crystal; space group; method; formation energy [eV per atom]
FeNi2Pt2; P4/m; r²SCAN; -0.20
K2Ba2SCl4; Cm; r²SCAN; -2.50
ScCr2Co; No. 74; r²SCAN; -0.10
CuPt2ScO6; No. 6; r²SCAN; -1.44